Calculated properties

formula  space group  method  result  observed
Zn3Cr3O8  R-3m  r²SCAN+U  D_calc 5.50 g/cc; E_hull (compound itself excluded from the hull) 28 meV per atom; total DOS at the Fermi energy 0.28 per eV per atom  -
RbSbTe2  P63/mmc  r²SCAN+rVV10  D_calc 5.21 g/cc; E_hull (compound itself excluded from the hull) -1 meV per atom; cohesive energy (E_coh) 2.76 eV per atom  -
AuSiP  R3m  DFT (r2SCAN)  D_calc 6.98 g/cc; E_hull (compound itself excluded from the hull) -118 meV per atom; cohesive energy (E_coh) 4.06 eV per atom  -
KCrSe2  R-3m  r²SCAN+rVV10  D_calc 4.47 g/cc; E_hull (compound itself excluded from the hull) -63 meV per atom; cohesive energy (E_coh) 3.65 eV per atom  -
Ca2La2Sb2O  I4/mmm  r²SCAN+rVV10  D_calc 5.15 g/cc; cohesive energy (E_coh) 4.76 eV per atom; total DOS at the Fermi energy 0.423 per eV per atom  -
RbBiFe2O5  Cmc21  r²SCAN+rVV10  D_calc 5.99 g/cc; E_hull (compound itself excluded from the hull) 31 meV per atom; cohesive energy (E_coh) 4.69 eV per atom  -
scheelite-type SrMoO4  -  DFT (r2SCAN)  D_calc 4.69 g/cc; cohesive energy (E_coh) 5.90 eV per atom  density = 4.662 g/cm³ (298 K)
HgCo2O4  Fd-3m  DFT (r2SCAN)  D_calc 8.53 g/cc; E_hull (compound itself excluded from the hull) 39 meV per atom; cohesive energy (E_coh) 4.06 eV per atom  -
Li2MnFeO4  P-1  r²SCAN+U  D_calc 4.37 g/cc; E_hull (compound itself excluded from the hull) 19 meV per atom  -
LiSrBi  Pnma  r²SCAN+rVV10  D_calc 5.88 g/cc; E_hull (compound itself excluded from the hull) -91 meV per atom; cohesive energy (E_coh) 3.05 eV per atom  -
Ti3BiN  Cmcm  DFT (r2SCAN)  D_calc 7.61 g/cc; E_hull (compound itself excluded from the hull) 44 meV per atom; cohesive energy (E_coh) 5.15 eV per atom; total DOS at the Fermi energy 0.73 per eV per atom  -
ThOF2  P21/c  DFT (PBE)  D_calc 7.62 g/cc; cohesive energy (E_coh) 6.91 eV per atom  ThOF2 (phase not stated): density = 9.1 g/cm³